| crystal | system | method | remark | result |
|---|---|---|---|---|
| the reaction CH2CH* → CH2C* + H* on Ru/Si-terminated CsCl-type RuSi(110) | - | RPBE//rev-vdW-DF2 | not checked against measurements | reaction energy with each species adsorbed separately 0.08 eV |
| surface reaction chain-C6(ads) → CCCC(ads) + C2(ads) on the Al-terminated (110) surface of Al3Ta | chain-C6: a chain of bare carbon atoms | optB88-vdW//rev-vdW-DF2 | not checked against measurements | reaction energy with each species adsorbed separately 0.28 eV |
| the reaction CCC(C)O* → CCO* + C2* on Ru(10-11) | - | rev-vdW-DF2 | not checked against measurements | reaction energy with each species adsorbed separately -0.50 eV |
| splitting of chemisorbed CHCC into adsorbed CCC and a hydrogen adatom on Si-terminated NbSi2(10-12) | - | rev-vdW-DF2 | not checked against measurements; the surface itself rearranges | reaction energy with each species adsorbed separately 0.20 eV |
| clean Cu(111) surface | reaction Ru(EtCp)2 → C14H17Ru* + H* (by C-H scission; Ru(EtCp)2 = bis(ethylcyclopentadienyl)ruthenium) at a full inhibitor layer of acetylacetone (enol) (bound by Hacac → C5H7O2* + ½ H2; 2.7 per nm²), 1.48 nm² of surface per supercell | r²SCAN+rVV10 | not checked against measurements; the inhibitors move aside, over an unknown barrier | final-state energy with products adsorbed, relative to reactants at infinite separation 0.35 eV |
| the reaction SiClF3* → SiClF2* + F* on Ni-terminated δ-Ni2Si(100) (axes b < a < c) | - | rev-vdW-DF2 | not checked against measurements | reaction energy with each species adsorbed separately -0.42 eV |
| dimerized Si(100)-(2×1) surface saturated with one Cl atom per dimer atom | reaction Ru(dmbd)(CO)3 → Ru(dmbd)(CO)2* + CO (Ru(dmbd)(CO)3 = tricarbonyl(2,3-dimethylbutadiene)ruthenium), 1.18 nm² of surface per supercell | r²SCAN+rVV10 | not checked against measurements | final-state energy with products adsorbed, relative to reactants at infinite separation 1.13 eV; reaction energy from the separated reactants to the separated products 1.31 eV; energy cost of desorbing the volatile by-product 0.17 eV |
| bare TiN(100) | reaction HfCl4 → HfCl3* + Cl* at a full inhibitor layer of trimethoxy(propyl)silane (bound by Si(nPr)(OMe)3 → SiC5H13O2* + CH3O*; 1.7 per nm²), 1.78 nm² cell | rev-vdW-DF2//r²SCAN+rVV10 | not checked against measurements | final-state energy with products adsorbed, relative to reactants at infinite separation -2.22 eV |
| the reaction WO2I2* → WOI2* + O* on W(110) | - | RPBE//rev-vdW-DF2 | this method puts whole depositions too far uphill | reaction energy with each species adsorbed separately -0.30 eV |
| OH-terminated amorphous SiO2 (4.1 OH nm⁻²) | reaction O-H* + MoO2Cl2 → O-MoO2Cl* + HCl at a full inhibitor layer of 1,3-diisopropylimidazol-2-ylidene (bound by IiPr + H* → C9H17N2*; 0.7 per nm²), 1.45 nm² of surface per supercell | ωB97M-V//r²SCAN+rVV10 | not checked against measurements; one patch of a glass that a learned potential made; the slab has a lower form | reaction energy from the separated reactants to the separated products -0.90 eV |
| the reaction CH3Cl* → CH3* + Cl* on Si-terminated TaSi2(10-12) | - | RPBE//rev-vdW-DF2 | not checked against measurements | reaction energy with each species adsorbed separately -1.59 eV |
| borosilicate glass with four B to 15 Si (modelled as Si30B8O72) | reaction B-O + HF → B-F + H-O of one molecule with one B-O bond, at one 1.36 Å bond picked as typical, with the attacked B bonded to 3 O, and the leaving O to 1 B and 1 Si at an angle of 145° to the bond | rev-vdW-DF2 on r²SCAN+rVV10 geometries | the same calculation in r2SCAN+rVV10 missed its lab check on reaction energies; the glass is a bond-switching model; the attacked bond doesn't fully break | reaction energy relative to the gas-phase molecule and the pristine glass (negative = exothermic) -0.15 eV |
| a-Si3N4 slab terminated by NH2 (4.3 nm⁻²) and NH (4.3 nm⁻²) | reaction N-[C3H7Cl2Si]* + MoCl5 → N-MoCl4* + [C3H7Cl2Si]Cl at a full inhibitor layer of trichloro(propyl)silane (bound by Si(nPr)Cl3 + H* → SiC3H7Cl2* + HCl; 2.6 per nm²), less one molecule per cell,, 1.16 nm² of surface per supercell | r²SCAN+rVV10 | not checked against measurements; its edge-sharing tetrahedra may be unusually reactive; one patch of a glass that a learned potential made; the slab has a lower form | final-state energy with products adsorbed, relative to reactants at infinite separation -2.11 eV |
| the reaction CHNH2* → NH2* + CH* on Al-terminated RuAl(100) | - | optB88-vdW//rev-vdW-DF2 | not checked against measurements | reaction energy with each species adsorbed separately -0.82 eV |
| OH-terminated amorphous Ta2O5 (4.7 OH nm⁻²) | reaction [C4H9S]* + Hf(NMe2)4 → NMe2* + [C4H9S]Hf(NMe2)3 (Hf(NMe2)4 = tetrakis(dimethylamido)hafnium) at a full inhibitor layer of butanethiol (bound by BuSH + OH* → C4H9S* + H2O; 3.1 per nm²), 1.27 nm² of surface per supercell | HSE06-D3(BJ)//r²SCAN+rVV10 | not checked against measurements; one patch of a glass that a learned potential made; the slab has a lower form | reaction energy from the separated reactants to the separated products -0.02 eV |
| amorphous Si28B24N54C8H10 cell representing SiBCN with 8 at.% H | reaction Si-C + NH3 → Si-NH2 + H-C of one molecule with one Si-C bond, one representative site, d(Si–C) = 1.81 Å, attacked Si bound to 2 N + 2 C, leaving C to 2 B + 2 Si, ∠Si–C–X = 81°, 104°, 132° | r²SCAN+rVV10 | this method missed its lab check on reaction energies; the glass is a bond-switching model; other bonds change too; this glass's gap and easiest reactions may be those of defects; the attacked bond doesn't fully break | reaction energy relative to the gas-phase molecule and the pristine glass (negative = exothermic) 2.89 eV |
| hydrogen-passivated Si0.5Ge0.5(100)-(2×1) surface with a single H on every dimer atom | reaction GeH4 → GeH3* + H* (opening one of the surface's Si-Ge bonds), 1.22 nm² of surface per supercell | rev-vdW-DF2//r²SCAN+rVV10 | not checked against measurements; one random arrangement of the alloy | final-state energy with products adsorbed, relative to reactants at infinite separation -0.35 eV |
| scission of a ring bond in cyclo[CCH(O)CH2CH2CCHCH2CH]*, yielding CCHCH2CHCCH2CH2CHO*, on Ir(111) | - | optB88-vdW//rev-vdW-DF2 | not checked against measurements | reaction energy with each species adsorbed separately -0.05 eV |
| OH-terminated amorphous Al2O3 (7.2 OH nm⁻²) | reaction O-H* + MoO2Cl2 → O-MoO2Cl* + HCl at a full inhibitor layer of iodoethane (bound by EtI + H* → C2H5* + HI; 4.5 per nm²), 1.11 nm² of surface per supercell | ωB97M-V//r²SCAN+rVV10 | not checked against measurements; one patch of a glass that a learned potential made; the slab has a lower form | final-state energy with products adsorbed, relative to reactants at infinite separation -0.58 eV |
| the reaction Al(CH3CH(CH2)CH3)2* → Al(CH3CH(CH2)CH3)* + CH3CH(CH2)CH3* on Al/Ir-terminated IrAl(110) | - | r²SCAN+rVV10//rev-vdW-DF2 | this method puts whole depositions too far uphill | reaction energy with each species adsorbed separately -0.32 eV |
| reaction Al(dmap)(CH3)* → Al(CH3)* + dmap* on Al/Ni-terminated NiAl(110) | dmap: 1-dimethylamino-2-propoxide | optB88-vdW//rev-vdW-DF2 | this method puts whole depositions too far uphill | reaction energy with each species adsorbed separately 0.80 eV |
| CH2C(O)CHC(C)O(ads) → CH2C(O)CC(C)O(ads) + H(ads) on the Mo(321) surface | - | optB88-vdW//rev-vdW-DF2 | not checked against measurements | reaction energy with each species adsorbed separately 0.12 eV |
| elementary step Al(CH3)2* + ScBr3* → Al(CH3)2Br* + ScBr2* on Al/Sc-terminated Al3Sc(111) | - | rev-vdW-DF2 | this method puts whole depositions too far uphill | reaction energy with each species adsorbed separately 0.91 eV |
| 4H-SiC(0001), with one OH on each top Si atom | reaction Ru(tmm)(CO)3 → Ru(tmm)(CO)2* + CO (Ru(tmm)(CO)3 = tricarbonyl(trimethylenemethane)ruthenium), 0.98 nm² cell | ωB97M-V//r²SCAN+rVV10 | not checked against measurements; on the hexagonally stacked one of this polytype's two terraces | reaction energy from the separated reactants to the separated products 0.81 eV |
| reaction Mo(N(CH3)2)2(NH2)* → Mo(N(CH3)2)2(NH)* + H* on Mo/N-terminated β-Mo2N(001) | - | optB88-vdW//rev-vdW-DF2 | this method puts whole depositions too far uphill | reaction energy with each species adsorbed separately -0.12 eV |
| SiH2(ads) → SiH(ads) + H(ads) on the Co(0001) surface | - | rev-vdW-DF2 | not checked against measurements | reaction energy with each species adsorbed separately -0.21 eV |
| NBN(ads) → BN(ads) + N(ads) on the Rh(111) surface | - | optB88-vdW//rev-vdW-DF2 | not checked against measurements | reaction energy with each species adsorbed separately -0.24 eV |
| borophosphosilicate glass (Si28B6P4O75, B:P:Si = 3:2:14) | reaction P-O + H2O → P-OH + H-O of one molecule with one P-O bond, at a representative 1.57 Å P–O bond, attacked P coordinated by 4 O, leaving O by 1 P and 1 Si, P–O–Si angle 127° | PBE0-D3(BJ) on r²SCAN+rVV10 geometries | the same calculation in r2SCAN+rVV10 missed its lab check on reaction energies; the glass is a bond-switching model | reaction energy relative to the gas-phase molecule and the pristine glass (negative = exothermic) -0.32 eV |
| amorphous Y2Si2O7 | reaction Si-O + H2O → Si-OH + H-O of one molecule with one Si-O bond, lowest found in a search over such bonds | r²SCAN on r²SCAN+rVV10 geometries | the same calculation in r2SCAN+rVV10 missed its lab check on reaction energies; a learned potential made the glass; the search is unsure in glasses with a metal | reaction energy relative to the gas-phase molecule and the pristine glass (negative = exothermic) -0.81 eV |
| Al(111) with a terrace F coverage of 0.9 nm⁻² | etch step *Al + *F → AlF(g) (the Al is an adatom, and takes F from the terrace), periodic surface cell, 1.10 nm² in area | rev-vdW-DF2//r²SCAN+rVV10 | not checked against measurements | reaction energy to the separated products 0.77 eV; reaction energy excluding product desorption -0.18 eV; energy of the desorbed gaseous product relative to its adsorbed state 0.95 eV; ΔE_rxn with the product adsorbed in its lowest-energy form found -0.44 eV; product desorption energy from the most stable adsorption geometry found 1.20 eV |
| amorphous SiO2 (OH/Si = 1/6, modeled as Si36O75H6) | reaction Si-O + HCl → Si-Cl + H-O of one molecule with one Si-O bond, attack at the Si of one SiO4 unit, 1.61 Å bond picked for low final-state energy, leaving O shared by 2 Si with a bridging angle of 141° | r²SCAN+rVV10 | this method missed its lab check on reaction energies; the glass is a bond-switching model | reaction energy relative to the gas-phase molecule and the pristine glass (negative = exothermic) -0.24 eV |
| the reaction iPr-dad* → CH3CH(CH3)NCHCHNC(CH3)CH3* + H* on Al/Co-terminated CoAl(110) | iPr-dad: 1,4-diisopropyl-1,4-diazabutadiene | RPBE//rev-vdW-DF2 | not checked against measurements | reaction energy with each species adsorbed separately 0.03 eV |